Calculated properties

Calculations on the Mo_W defect in Cr2VW (#123) (1 of 8 replaced) with PET-OMat-S (machine-learned potential) yield a substitutional energy of 0.1 eV.
With rVV10, we obtain for MoReS3Te (#31) (remark: without LO-TO splitting) a maximum zone-center phonon frequency (no LO-TO splitting) of 373 cm-1.